Q: What does r²SCAN give for GaScN2 (P3m1) (on the lattice of GaAlN2)?
A: The calculated smallest direct gap is 3.593 eV.